DFT results

| compound | symmetry | system | functional | remark | result |
|---|---|---|---|---|---|
| WSSe | Pm | +0.75% uniaxial strain along [001] | r²SCAN+D3(BJ) | - | hole mass (harmonic mean over directions) 0.758 m_e |
| ordered Rb₀.₅Li₁.₅S | C2/m | - | DFT-PBEsol | doubtful | hole mass (harmonic mean over directions) 1.140 m_e |
| C₁₈H₁₅IF₃NO | P1 | - | DFT (LDA) | doubtful | hole mass (harmonic mean over directions) 2.857 m_e |
| AlB₂N₃ | Cm | at 3 GPa | DFT (LDA) | doubtful | hole mass (harmonic mean over directions) 1.064 m_e |
| CaSnNb₂O₈ | I4̄m2 | - | DFT-r2SCAN | - | hole mass (harmonic mean over directions) 5.692 m_e; median energy of the optical transitions 7.817 eV |
| ordered Hg₀.₅Zn₀.₅Se | Cm | Cm order with 54% unlike pairs | DFT-r2SCAN | - | hole mass (harmonic mean over directions) 0.117 m_e |
| B8 magnesium telluride | - | - | TASK | - | hole mass (harmonic mean over directions) 0.388 m_e |
| W3Se2Te4 | P3m1 | - | rev-vdW-DF2 | - | hole mass (harmonic mean over directions) 0.669 m_e |
| Sn₂GeS₆ | P3̄m1 | - | rev-vdW-DF2 | - | hole mass (harmonic mean over directions) 0.885 m_e |
| CsKNa2Mg4P4 | I4mm | - | mBJ | doubtful | hole mass (harmonic mean over directions) 0.935 m_e |
| Cd₅Zn₂Se₇ | R3m | - | AM05 | - | hole mass (harmonic mean over directions) 0.216 m_e |
| C₄H₆N₆S₃ | C2/c | - | LMBJ | - | hole mass (harmonic mean over directions) 4.044 m_e |
| C7H5Br2NO2 | P-1 | -3% uniaxial strain along [001] | r²SCAN+D3(BJ) | - | hole mass (harmonic mean over directions) 2.820 m_e |
| ordered Mg₀.₅Zn₀.₅S₀.₅Se₀.₅ | R3m | - | DFT-r2SCAN | - | hole mass (harmonic mean over directions) 0.481 m_e |
| orthorhombic tridymite (silicon(IV) oxide) | C222₁ | - | DFT-PBEsol | doubtful | hole mass (harmonic mean over directions) 2.409 m_e |
| Hf₃Si₂GeN₈ | Cm | at 10 GPa | DFT-r2SCAN | doubtful | hole mass (harmonic mean over directions) 0.752 m_e |
| Li2Lu2Pd2SnSi | R3m | on the lattice of Li2Lu2Pd2SiGe | DFT (LDA) | - | hole mass (harmonic mean over directions) 0.254 m_e |
| CHN₅O₃ | Cc | -2.4% uniaxial strain along [001] | rVV10 | doubtful | hole mass (harmonic mean over directions) 4.176 m_e |
| h-BN | P63/mmc | -1.5% biaxial strain in the (0001) plane | MS2 | doubtful | hole mass (harmonic mean over directions) 0.978 m_e |
| HfZrSnS₆ | R3̄ | - | rev-vdW-DF2 | - | hole mass (harmonic mean over directions) 0.646 m_e |
| K₂Hf₂O₅ | C2/m | - | TPSS | doubtful | hole mass (harmonic mean over directions) 3.019 m_e |
| Mg₄Zn₃O₇ | R3m | -4.5% biaxial strain in the (11-20) plane, other dimensions held | DFT-PBEsol | - | hole mass (harmonic mean over directions) 1.192 m_e; energy relative to the unstrained cell 57.13 meV/atom; mean in-plane stress, positive in tension -23.32 GPa |
| C₂H₆Zn | P2₁/c | at 3 GPa | r²SCAN+D3(BJ) | doubtful | hole mass (harmonic mean over directions) 1.669 m_e |
| SrSn₅Te₆ | C2/m | - | DFT-PBEsol | doubtful: the gap is so narrow that the bands may be inverted | hole mass (harmonic mean over directions) 0.087 m_e |